- Cu2MoSe4 (space group I-42m), +2.4% shear strain between [100] and [001]: DFT-LDA theoretical band-gap energy 0.74 eV